Simulation summary

r2SCAN ΔSCF on r2SCAN+rVV10 geometries run on amorphous SiO2 with 4.1 OH per nm², C atom (in C4H11O3Si; bonded to 3 H and C; one of 2 alike) of the adsorbed product of the step O-Si(OEt)3* + H2O → O-Si(OH)(OEt)2* + EtOH (earlier: Si(OEt)4 binds at O-H and loses OEt as EtOH), coverage 0.69 per nm² (remark: its lab check passed, but had no case like this; one small patch, and a learned potential made the glass; the surface is metastable, as it has a lower form; the product may have lower forms) finished: core-level C 1s binding energy (from the vacuum level of the adsorbate-free surface, calibrated to one measured line) = 290.51 eV